Simulation summary

triclinic C9H7N3 (#2) was studied in r2SCAN+rVV10 shifted to the HSE06 gap, where its n(0) equals 1.94, its high-frequency dielectric constant equals 3.77, its RI at 589 nm equals 2.16, its Δn(λ → ∞) equals 0.850, its 589 nm birefringence equals 1.275 and its threshold energy for direct absorption of 1 per micrometer equals 2.87 eV. Within DFT (r2SCAN), Li2NiPdH6 (Fm-3m) is found to have a wavelength of the reflectance dip of 670 nm and a reflectance R(λ_dip) of 47 %. orthorhombic BaAg2TiO4 (#23) was studied in r2SCAN shifted to the HSE06 gap, where its calculated absorption threshold measured from the band-gap energy equals 1.48 eV, its threshold energy for direct absorption of 10 per micrometer equals 4.42 eV, its direct absorption coefficient at 589 nm equals 0.00 per μm and its limiting efficiency of a 0.5-micrometre-thick solar cell based on the direct absorption spectrum equals 0.8 %. tetragonal Cs2KUF8 (#119) was studied in r2SCAN+U, where its magnetic moment at the U site equals 0.87 Bohr magnetons. orthorhombic CaYPtGa (#38) was studied in DFT (r2SCAN), where its D(E_F) equals 0.66 per eV per atom. Within hybrid DFT (HSE06), orthorhombic MgHg2S3 (#44) is found to have a calculated band gap E_g of 1.54 eV. tetragonal PtPb4 (#125) was studied in DFT (r2SCAN), where its Pt 5d contribution to N(E_F) in states per eV per Pt atom equals 0.24, its Pb 6s contribution to N(E_F) in states per eV per Pb atom equals 0.065 and its Pb 6p contribution to N(E_F) in states per eV per Pb atom equals 0.43. monoclinic K3Mg2USe6 (#12) was studied in r2SCAN+rVV10, where its m_e*[010] equals 5.0 mₑ, its electron effective mass m_e* along the a direction equals 8.1 mₑ and its conduction-band effective mass normal to the (001) plane equals 18 mₑ. monoclinic K2CdZrO4 (#10) was studied in DFT (r2SCAN), where its m_e* (DOS) equals 0.43 mₑ, its electron effective density of states (Nc) at 300 K equals 7e+18 cm^-3, its energy of the next conduction band above the lowest one equals 0.29 eV, its m_h equals 1.3 mₑ, its m*_DOS,h equals 1.6 mₑ and its effective DOS N_v (T = 300 K) equals 5.3e+19 cm^-3. orthorhombic LaGaSnGe (#47) was studied in DFT (r2SCAN), where its width of the photon-energy range with hyperbolic dispersion equals 0.00 eV and its avg. Im ε_inter for λ from 800 to 2500 nm equals 55. Within DFT (r2SCAN), hexagonal Nb2CSe (#194) is found to have a Bader partial charge averaged over Nb sites of 1.48 e, a Bader partial charge averaged over C sites of -1.85 e and a Bader partial charge averaged over Se sites of -1.11 e. cubic Ag3(SeO4)F (#215) was studied in hybrid DFT (HSE06), where its calculated minimum direct band gap equals 2.94 eV and its calculated SOC-corrected band gap equals 1.97 eV. Within DFT (r2SCAN), orthorhombic Sc7Ni2S2 (#44) is found to have a calculated band gap E_g of 0.00 eV. orthorhombic Sc3AsN (#63) was studied in DFT (r2SCAN), where its Bader partial charge averaged over Sc sites equals 1.45 e, its Bader partial charge averaged over As sites equals -2.07 e and its Bader partial charge averaged over N sites equals -2.04 e. triclinic C14H14Br4O5 (#2) was studied in r2SCAN+rVV10, where its average volume per atom equals 11.3 Å³/atom. orthorhombic K3NbO(AsO4)2 (#62) was studied in DFT (r2SCAN), where its electron occupation of the 4p subshell per arsenic atom equals 1.2, its DOS-weighted average of E − E_VBM over occupied As 4p states equals -4.23 eV, its electron occupation of the 2p subshell per oxygen atom equals 5.0 and its DOS-weighted average of E − E_VBM over occupied O 2p states equals -1.98 eV.